First-principles data

At the r2SCAN level, an O self-interstitial complexed with a Sn dopant on an In site in bixbyite diindium trioxide in Ia-3 (charge -1, on the In site with 6 O at 2.13 to 2.23 Å) (remark: such values missed their lab check, which had only other elements) shows an initial-state In 3d core-level binding energy shift relative to the pristine crystal, averaged over 2 atoms at 2.8 Å from the defect center (lower value of 2 inequivalent site types at that distance) of -0.57 eV, an initial-state In 3d core-level binding energy shift relative to the pristine crystal for an atom 2.8 Å from the defect center (higher value of 2 inequivalent site types at that distance) of -0.21 eV, an In 3d EB(defective) − EB(pristine) in the initial-state picture for an atom 3.4 Å from the defect centre of -0.30 eV and an In 3d EB(defective) − EB(pristine) in the initial-state picture for an atom 3.5 Å from the defect centre of -0.32 eV.